[SevenNet-l3i5 (machine-learned potential)] Nb4VCu5 (space group P4/mmm) (remark: without LO-TO splitting): top zone-centre optical mode = 222 1/cm